Simulation summary

PBE+D3(BJ) gives TaNbS4 (P-3m1) (ε_[1-100] = +1.2%, uniaxial) a volume of 18 Å³/atom.
PBE predicts that BaCa2PbO (P4/mmm) (+1% biaxial strain in the (100) plane) has a volume of 28 Å³/atom.